Calculated properties

According to RPBE + Boltzmann transport, Ni₃Sn₄ (space group C2/m, No. 12) (remark: the same calculation in r2SCAN missed its lab check) has a phonon-limited resistivity at 295 K, xx component, along a of 22.4 micro-ohm cm, a phonon-limited resistivity at 295 K, yy component, along b of 11.0 micro-ohm cm, an electron–phonon-limited resistivity ρzz(295 K) of 20.7 micro-ohm cm, an off-diagonal xz component of the phonon-limited resistivity tensor at 295 K of 7.74 micro-ohm cm and a directionally averaged electron-phonon resistivity at 295 K of 15.2 micro-ohm cm. According to RPBE + Boltzmann transport, Ta (space group Im-3m) has a phonon contribution to the electrical resistivity at 295 K of 14.0 micro-ohm cm and a phonon contribution to the electrical resistivity at 373 K of 17.8 micro-ohm cm.